First-principles data

PtRuHfSi₂ (space group I4̄m2) by PET-OMat-S (machine-learned potential) (remark: without LO-TO splitting) => maximum zone-center phonon frequency (no LO-TO splitting) 558 cm-1
AlScCdO₄ (space group R3m) by MACE-MPA-0+D3(BJ) (machine-learned potential) => heat of formation -2.5 eV atom⁻¹
LaKSiS₄ (space group P2₁/m), -1% uniaxial strain along [100] by DFT (r2SCAN) => unit-cell parameter a 6.546 Å, lattice parameter b 6.632 Å, lattice constant c 8.744 Å, ρ 3.062 g/cm3, avg. NN distance r_NN 2.388 Å, shortest La–neighbor distance in the first coordination shell 2.886 Å [experiment: unstrained LaKSiS4 (monoclinic): density 3.127 g/cm³ (single crystal, from X-ray cell)]
rock-salt AgBr by revPBE => calculated E_g^dir 2.536 eV [experiment: AgBr (phase not stated): smallest direct gap 4.44 eV (4.2 K, exciton peak plus binding energy, optical absorption)]
BaO₂ (space group Pnma) by DFT (r2SCAN) => energy relative to the I4/mmm phase 22.54 meV atom⁻¹
Cs3AuS (space group P63/mmc) by PET-OMAD-S (machine-learned potential) => atomic volume 49 Å³/atom
Cu₂Mg₅O₇ (space group I4/mmm) by DFT (PBE) => atomic volume 10 Å³/atom
V₃ZrSi₄ (space group Pm), on the lattice of ZrTi3Si4 by RPBE => density of states within about 0.2 eV of the Fermi energy 0.901 states/eV per atom